DFT results

La4Au3Ga [Pmm2]; DFT-r2SCAN; La 5d partial density of states at the Fermi level per eV per La atom: 1.02; La 4f partial density of states at the Fermi level per eV per La atom: 0.12; Au 5d partial density of states at the Fermi level per eV per Au atom: 0.057; Ga 4s partial density of states at the Fermi level per eV per Ga atom: 0.027; Ga 4p partial density of states at the Fermi level per eV per Ga atom: 0.85
PtAgZn6 [P-6m2]; DFT-r2SCAN; Pt 5d partial density of states at the Fermi level per eV per Pt atom: 0.24; Ag 4d partial density of states at the Fermi level per eV per Ag atom: 0.040; Zn 3d partial density of states at the Fermi level per eV per Zn atom: 0.007
Sr2CuZn4Si3 [P-4m2]; DFT-r2SCAN; Sr 4d partial density of states at the Fermi level per eV per Sr atom: 0.36; Cu 3d partial density of states at the Fermi level per eV per Cu atom: 0.090; Zn 3d partial density of states at the Fermi level per eV per Zn atom: 0.013; Si 3p partial density of states at the Fermi level per eV per Si atom: 0.36
NiPdAs [P4/nmm]; DFT-r2SCAN; Ni 3d partial density of states at the Fermi level per eV per Ni atom: 0.91; Pd 4d partial density of states at the Fermi level per eV per Pd atom: 0.48; As 4s partial density of states at the Fermi level per eV per As atom: 0.11; As 4p partial density of states at the Fermi level per eV per As atom: 0.62
Ni5ZnSb [P4/mmm]; DFT-r2SCAN; Ni 3d partial density of states at the Fermi level per eV per Ni atom: 0.73; Zn 3d partial density of states at the Fermi level per eV per Zn atom: 0.013; Sb 5s partial density of states at the Fermi level per eV per Sb atom: 0.029; Sb 5p partial density of states at the Fermi level per eV per Sb atom: 0.27
Ca2FeNi3P4 [P-4m2]; DFT-r2SCAN; Ca 3d partial density of states at the Fermi level per eV per Ca atom: 0.18; Fe 3d partial density of states at the Fermi level per eV per Fe atom: 0.93; Ni 3d partial density of states at the Fermi level per eV per Ni atom: 0.51; P 3p partial density of states at the Fermi level per eV per P atom: 0.26
ScTi2AlN [P4/mmm]; DFT-r2SCAN; Sc 3d partial density of states at the Fermi level per eV per Sc atom: 0.65; Ti 3d partial density of states at the Fermi level per eV per Ti atom: 1.37; Al 3p partial density of states at the Fermi level per eV per Al atom: 0.096; N 2p partial density of states at the Fermi level per eV per N atom: 0.065
Y2NiZn [Amm2]; DFT-r2SCAN; Y 4d partial density of states at the Fermi level per eV per Y atom: 1.08; Ni 3d partial density of states at the Fermi level per eV per Ni atom: 0.31; Zn 3d partial density of states at the Fermi level per eV per Zn atom: 0.010